With RPBE//r²SCAN+rVV10, we obtain for the reaction H(g) → H(surface) on H-saturated Si(110) (one H bonded to each top Si atom) after 6.4 H per nm² has been adsorbed (1.25 nm² cell) (remark: r2SCAN+rVV10 missed its lab check on metals; a rebuilt layer, which a real surface needn't reach) an average reaction energy from zero to this coverage of -2.20 eV.

With HSE06//r²SCAN+rVV10, we obtain for the reaction HF(g) → HF(surface, split or whole) on rearranged F-containing amorphous SiO₂ after adsorption of 4.1 HF/nm² (1.45 nm² cell) (remark: not checked against measurements; a rebuilt layer, which a real surface needn't reach; one patch of a glass that a learned potential made) an average reaction energy from zero to this coverage of -0.59 eV and a mean reaction energy between 2.8 nm⁻² and this coverage of -0.53 eV.

Calculations on the reaction HF(g) → HF(surface, split or whole) on AlN(0001), with NH2 on three in four of the top Al atoms and NH3 on the rest, after adsorbing 6.0 HF per nm² (1.00 nm² cell) with r²SCAN+rVV10 (remark: not checked against measurements; the polar slab has an unscreened field) yield an average reaction energy from zero to this coverage of -1.83 eV and a mean reaction energy between 4.0 nm⁻² and this coverage of -1.92 eV.

With r²SCAN+rVV10, we obtain for the reaction F(g) → F(surface) on bare Cu(110) following fluorine adsorption, 16.7 × 10¹⁴ cm⁻² F added (0.72 nm² cell) (remark: this method missed its lab check; a rebuilt layer, which a real surface needn't reach) an average reaction energy from zero to this coverage of -3.89 eV.

With r²SCAN+rVV10, we obtain for the reaction 1/2 H2(g) → H(surface) on bare Al(110) following hydrogen adsorption, 8.9 × 10¹⁴ cm⁻² H added (0.90 nm² cell) (remark: this method missed its lab check; a rebuilt layer, which a real surface needn't reach) an average reaction energy from zero to this coverage of -0.03 eV and a mean reaction energy between 6.7 nm⁻² and this coverage of -0.01 eV.

Calculations on the reaction O(surface) + 1/2 S2(g) → S(surface) + 1/2 O2(g) on initially bare amorphous-phase HfO₂ with 2.5 × 10¹⁴ S atoms/cm² incorporated in place of O (1.20 nm² cell) with RPBE//r²SCAN+rVV10 (remark: not checked against measurements; a rebuilt layer, which a real surface needn't reach; one patch of a glass that a learned potential made) yield an average reaction energy from zero to this coverage of 1.56 eV.

Calculations on the reaction N(surface) + 3/2 F2(g) → 3 F(surface) + 1/2 N2(g) on rearranged form of amorphous Si3N4 with F and NH, after replacing 2.6 N per nm² by 3 F each (1.16 nm² cell) with rev-vdW-DF2//r²SCAN+rVV10 (remark: not checked against measurements; a rebuilt layer, which a real surface needn't reach; its edge-sharing tetrahedra may be unusually reactive; one patch of a glass that a learned potential made) yield an average reaction energy from zero to this coverage of -11.11 eV.

With rev-vdW-DF2//r²SCAN+rVV10, we obtain for the reaction 1/2 Br2(g) → Br(surface) on Br-adsorbed RuAl(110) (θ = 4.0 Br/nm², initially adsorbate-free surface) (1.00 nm² cell) (remark: r2SCAN+rVV10 missed its lab check; r2SCAN+rVV10's magnetism here may be an artefact) an average reaction energy from zero to this coverage of -2.15 eV and a mean reaction energy between 1.0 nm⁻² and this coverage of -2.14 eV.